First-principles data

* Ba3VO5 (space group I4/mcm), La_Ba center (10-fold site), 1 of 12 replaced: r2SCAN total magnetization of the cell 5 μ_B, maximum spin magnetic moment on a single atom 0.946 μ_B
* CdZn2S2Se (space group Cm), neutral V_Cd center (next to 3 S and 1 Se), 36 atoms/cell: r2SCAN (remark: doubtful: the moment doesn't fit the electron count, so bands are partly filled on this k-mesh) total magnetization of the cell 0.625 μ_B, maximum spin magnetic moment on a single atom 0.102 μ_B
* alpha-silver gallium oxide (space group R-3m), Ti_Ag center, 1 of 7 replaced: r2SCAN (remark: doubtful: the moment doesn't fit the electron count, so bands are partly filled on this k-mesh) total magnetization of the cell 2.554 μ_B, maximum spin magnetic moment on a single atom 1.469 μ_B
* tetragonal potassium tetrahydroborate, Sn_B center, 1 of 8 replaced: LDA (remark: doubtful: the moment doesn't fit the electron count, so bands are partly filled on this k-mesh) total magnetization of the cell 0.880 μ_B, maximum spin magnetic moment on a single atom 0.251 μ_B
* HgZnC4N4Se4 (space group P1), neutral V_C center, 28 atoms/cell: LDA total magnetization of the cell 2 μ_B, maximum spin magnetic moment on a single atom 0.404 μ_B
* hafnium trisulfide (space group P21/m), Ga_Hf center, 1 of 8 replaced: LDA (remark: doubtful: the moment doesn't fit the electron count, so bands are partly filled on this k-mesh) total magnetization of the cell 0.884 μ_B, maximum spin magnetic moment on a single atom 0.103 μ_B
* Ba2MnO3 (space group C2/c), Rb_Ba center (site 2 of 2), 1 of 8 replaced: r²SCAN+rVV10 (remark: not the ground state) total magnetization of the cell 19 μ_B, maximum spin magnetic moment on a single atom 3.924 μ_B
* ZrPt2S2Se4 (space group Cm), Sb_S center (next to 1 Pt and 2 Zr), doped with 12.5% antimony: rVV10 (remark: doubtful: the cell isn't fully relaxed) total magnetization of the cell 0.723 μ_B, maximum spin magnetic moment on a single atom 0.139 μ_B
* In2NP (space group P3m1), Sn_P center (site 3 of 4), doped with 25% tin: PBEsol (remark: doubtful) total magnetization of the cell 0.160 μ_B, maximum spin magnetic moment on a single atom 0.053 μ_B
* scandium(III) selenide (space group Fddd), Si_Se center (site 1 of 2), 1 of 24 replaced: PBEsol total magnetization of the cell 1.939 μ_B, maximum spin magnetic moment on a single atom 0.524 μ_B
* Ga5AlP6 (space group Pmm2), neutral V_P center (site 3 of 4), 24 atoms/cell: optB86b-vdW (remark: doubtful) total magnetization of the cell 0.006 μ_B, maximum spin magnetic moment on a single atom 0.001 μ_B
* CaSn2O5 (space group Cmcm), neutral V_Sn center, 48 atoms/cell: TPSS total magnetization of the cell 2 μ_B, maximum spin magnetic moment on a single atom 0.732 μ_B
* cesium hexachlororuthenate (space group Fm-3m), Rb_Cs center, 1 of 8 replaced: PBEsol total magnetization of the cell 8 μ_B, maximum spin magnetic moment on a single atom 1.305 μ_B
* CsSc3Cu2Te6 (space group C2/m), neutral Sc_Te center (next to 3 Cu and 2 Sc), 36 atoms/cell: LDA (remark: doubtful) total magnetization of the cell 0.000 μ_B, maximum spin magnetic moment on a single atom 0.000 μ_B
* La2CrGa6 (space group Fm-3m), neutral Ga_Cr center, 36 atoms/cell: N12 (remark: not the ground state; doubtful) total magnetization of the cell 3.359 μ_B
* Na2ScCrSe4 (space group P2/m), Cl_Se center (next to 1 Cr, 3 Na and 2 Sc), 1 of 16 replaced: rMS-RPBEl total magnetization of the cell 13 μ_B, maximum spin magnetic moment on a single atom 3.673 μ_B
* Rb2KTeH (space group P4/mmm), neutral V_H center, 40 atoms/cell: LDA total magnetization of the cell 0.999 μ_B, maximum spin magnetic moment on a single atom 0.020 μ_B
* Cs2PdH4 (space group P42/mnm), neutral H vacancy (site 2 of 2), 28-atom cell: PBEsol total magnetization of the cell 1.001 μ_B, maximum spin magnetic moment on a single atom 0.285 μ_B
* Cu2ZnSiS4 (space group Pmn21), As substituting for Si, 1 in 4: r2SCAN total magnetization of the cell 1 μ_B, maximum spin magnetic moment on a single atom 0.134 μ_B
* MgV2O5 (space group Cmcm), Cd substituting for V, 25% Cd: rev-vdW-DF2+U+SOC (remark: doubtful: the moment doesn't fit the electron count, so bands are partly filled on this k-mesh) total magnetization of the cell 1.45 μ_B, maximum spin magnetic moment on a single atom 0.821 μ_B, maximum absolute local orbital moment 0.011 μ_B
* Mo2Se3Te (space group R3m), neutral Mo_Te center, 24 atoms/cell: LDA total magnetization of the cell 1.998 μ_B, maximum spin magnetic moment on a single atom 1.532 μ_B
* CrVP2O8F2 (space group P-1), neutral Cr_P center, 28 atoms/cell: r2SCAN total magnetization of the cell 7 μ_B, maximum spin magnetic moment on a single atom 2.462 μ_B
* β-B3Si, Rh_Si center (site 1 of 2), 1 of 8 replaced: N12 (remark: doubtful: the moment doesn't fit the electron count, so bands are partly filled on this k-mesh) total magnetization of the cell 0.557 μ_B, maximum spin magnetic moment on a single atom 0.210 μ_B
* In2Po5, Zn_In center in a sheet, 1 of 10 replaced: BEEF-vdW (remark: doubtful) total magnetization of the cell 0.471 μ_B, maximum spin magnetic moment on a single atom 0.044 μ_B
* In5Ga2As3Sb4 (space group Cm), neutral Sb-on-In antisite (site 5 of 5), 42-atom cell: HSE06 (remark: doubtful) total magnetization of the cell 0.000 μ_B
* Ru2Rh3CoAl6 (space group I4/mmm), neutral Ru_Al center (next to 2 Co, 4 Rh and 2 Ru), 24 atoms/cell: r2SCAN (remark: doubtful) total magnetization of the cell 3.666 μ_B
* Y2Ni2O7 (space group Fd-3m), neutral O vacancy (next to 4 Y), 44-atom cell: PBEsol (remark: doubtful: the moment doesn't fit the electron count, so bands are partly filled on this k-mesh) total magnetization of the cell 1.142 μ_B, maximum spin magnetic moment on a single atom 0.095 μ_B
* SrY2Te4 (space group P2/m), neutral V_Y center (site 1 of 2), 28 atoms/cell: r2SCAN (remark: doubtful) total magnetization of the cell 0.999 μ_B, maximum spin magnetic moment on a single atom 0.116 μ_B
* double perovskite MgLa2PtO6, Cu_Mg center, 1 of 4 replaced: PBEsol+U total magnetization of the cell 1 μ_B, maximum spin magnetic moment on a single atom 0.722 μ_B
* Mg3Zn4O7 (space group C2), N_O center (site 3 of 4), 1 of 14 replaced: r2SCAN total magnetization of the cell 1 μ_B, maximum spin magnetic moment on a single atom 0.635 μ_B
* thallium tin trichloride (space group P-1), Bi_Sn center, 1 of 6 replaced: rVV10 total magnetization of the cell 1 μ_B, maximum spin magnetic moment on a single atom 0.310 μ_B
* W3MoS5Te3 (space group Cm), neutral Mo_Te center (site 3 of 3), 24 atoms/cell: PBEsol total magnetization of the cell 2 μ_B, maximum spin magnetic moment on a single atom 1.958 μ_B